Computed values

Within r2SCAN, CdInGaSe2Te2 in C2 (at 1 GPa) is found to have a largest In–ligand distance in the first coordination shell of 2.784 Å and a (V − V_0)/V_0 of -2.995 %.

the Ba-Ca-Al compound Ba2CaAl in #123 (at the lattice parameters of Sr2CaAl) was studied in r2SCAN+SOC, where its calculated band gap equals 0.00 eV.

Mg2YSbO6 in R-3 (on the lattice of Mg2BiSbO6) was studied in r2SCAN+D3(BJ) (remark: without LO-TO splitting), where its ω_max(Γ) equals 667 cm-1.

SnSi2P3 in #1 was studied in r2SCAN+rVV10, where its hole conductivity effective mass (directional harmonic mean) equals 0.368 m0, its largest normal-mode wavenumber at the simulation cell's Brillouin-zone center equals 515.6 cm-1 and its excess enthalpy over a mechanical mixture of R3m SnP and R3m SiP equals 21.27 meV atom⁻¹.